Computed values

According to r2SCAN on HSE06 geometries, a Cr_Zn center in ZnO (charge +1, spin 3/2, about Cs symmetry, nucleus: Zn with 4 O at 1.95 to 1.99 Å, 3.32 Å from the atom with the most spin, mean of 2 alike) has a C_Q(⁶⁷Zn) of 8.71 MHz and a site spin magnetisation (Voronoi-cell integration) of 0.009 electrons.